Formula, Case, Functional, Remark, Result
V_O + NH complex near the a-Al₂O₃/a-SiO₂ interface, 0.6 Å into the a-Al₂O₃ from interface 1, TASK, one site in one model; the glass itself may hold the carrier; the same calculation in HSE06 missed its lab check, transition level above valence band of amorphous Al2O3 (+1/0) 0.44 eV
As vacancy near the interface of Al₂O₃ on an As-terminated GaAs(001) surface, "9.4 Å into the GaAs from interface 1, the upper As-terminated (001) face of GaAs against Al2O3, at a site bonded to 4 Ga", HSE06, one site in one model; one charge is only metastable; this method missed its lab check, transition level above valence band of amorphous Al2O3 (+2/+1) 3.63 eV; transition level below conduction band of amorphous Al2O3 (+2/+1) 1.80 eV